Computed values

## isolated slab with 6 metal-atom layers built from bulk ferroelectric Pca21 Hf0.5Zr0.5O2 in the (001) orientation, polar axis c, Hf and Zr in alternate planes, 1×2 cell, with 2 × (OH⁻ added on the positive face and H⁺ added on the negative face), doped with 2 Ga for Hf and 1 O vacancy per 53 Å² cell, dopants in the outermost cation layer at the polarization's positive face
one-shot HSE06 on r2SCAN+rVV10 orbitals and geometries results
remark: not checked against measurements
solution energy per gallium atom from β-Ga2O3, releasing monoclinic HfO2: 0.068 eV per Ga